Computed values

At the ωB97M-V//ωB97X-D3(BJ) level, the gas-phase electron-impact dissociative ionization RuO₂Br₂ + e⁻ → Br⁺ + RuO₂Br + 2e⁻ (remark: not checked against measurements) shows a thermodynamic threshold energy at 0 K of 13.47 eV.
According to r²SCAN-D4//ωB97X-D3(BJ), the gas-phase ion-pair formation e⁻ + SrCl → Sr⁺ + Cl⁻ + e⁻ (remark: not checked against measurements) has a thermodynamic threshold energy at 0 K of 6.47 eV.
According to CCSD(T)//ωB97X-D3(BJ), the gas-phase dissociative ionization e⁻ + SiCpCl → SiCl⁺ + Cp + 2 e⁻ (remark: not checked against measurements) has a thermodynamic threshold energy at 0 K of 10.46 eV.
According to r²SCAN-D4//ωB97X-D3(BJ), the gas-phase dissociative electron attachment e⁻ + IrMe(CO)4 → Ir(CO)4⁻ + CH3 (remark: not checked against measurements) has a thermodynamic threshold energy at 0 K of -0.98 eV.
At the ωB97M-V//ωB97X-D3(BJ) level, the gas-phase ion-pair formation e⁻ + 1,4-C6H4F2 → C6H3F2⁺ (SMILES Fc1[c]cc(F)cc1) + H⁻ + e⁻ (parent molecule: 1,4-difluorobenzene) (remark: not checked against measurements) shows a thermodynamic threshold energy at 0 K of 13.28 eV.
At the r²SCAN-D4//ωB97X-D3(BJ) level, the gas-phase dissociative ionization e⁻ + IrCp(OH2) → Ir(OH2) + Cp⁺ + 2 e⁻ (remark: not checked against measurements; includes a large, rough spin-orbit shift; a ground state's spin is unsure) shows a thermodynamic threshold energy at 0 K of 11.66 eV.
According to ωB97M-V//ωB97X-D3(BJ), dissociative electron ionisation of an isolated GeFBr₂ molecule into GeBr₂⁺, atomic fluorine and 2 outgoing electrons (remark: not checked against measurements) has a thermodynamic threshold energy at 0 K of 12.87 eV.
According to CCSD(T)//ωB97X-D3(BJ), the gas-phase dissociative electron attachment e⁻ + GaH3(NHMe2) → GaH2(NHMe2) + H⁻ (remark: not checked against measurements) has a thermodynamic threshold energy at 0 K of 2.86 eV.
At the B2GP-PLYP-D3(BJ)//ωB97X-D3(BJ) level, the gas-phase dissociative ionization e⁻ + SiH(NH2)3 → Si(NH2)3⁺ + H + 2 e⁻ (remark: not checked against measurements) shows a thermodynamic threshold energy at 0 K of 9.27 eV.
At the CCSD(T)//ωB97X-D3(BJ) level, the gas-phase dissociative electron attachment e⁻ + AlBr3(SMe2) → AlBr3⁻ + Me2S (remark: not checked against measurements) shows a thermodynamic threshold energy at 0 K of -0.28 eV.
According to PBE0-D3(BJ)//ωB97X-D3(BJ), the EI fragmentation RhCl(PF₃) + e⁻ → [PF₃]⁺ + RhCl + 2e⁻ (gas phase) (remark: not checked against measurements; a ground state's spin is unsure) has a thermodynamic threshold energy at 0 K of 13.09 eV.
According to r²SCAN-D4//ωB97X-D3(BJ), the reaction CF₃NF₂(g) + e⁻ → NF₂CF₂⁻(g, rearranged) + F(g) (parent molecule: pentafluoromethylamine) (remark: not checked against measurements) has a thermodynamic threshold energy at 0 K of 0.15 eV.
At the ωB97M-V//ωB97X-D3(BJ) level, the gas-phase dissociative ionization e⁻ + BCl2(OMe) → BCl2⁺ + OCH3 + 2 e⁻ (remark: not checked against measurements) shows a thermodynamic threshold energy at 0 K of 13.06 eV.
According to CCSD(T)//ωB97X-D3(BJ), the gas-phase ion-pair formation e⁻ + BClBr → BBr⁺ + Cl⁻ + e⁻ (remark: not checked against measurements) has a thermodynamic threshold energy at 0 K of 9.59 eV.
At the PBE0-D3(BJ)//ωB97X-D3(BJ) level, the capture of a free electron by vapor-phase Cr(CO)₆ with dissociation to Cr(CO)₅⁻ + CO (remark: not checked against measurements) shows a thermodynamic threshold energy at 0 K of -0.34 eV.
At the CCSD(T)//ωB97X-D3(BJ) level, gas-phase negative ion formation via e⁻ + RuI(CO)₂ → Ru(CO)₂ + I⁻ (remark: not checked against measurements) shows a thermodynamic threshold energy at 0 K of -0.25 eV.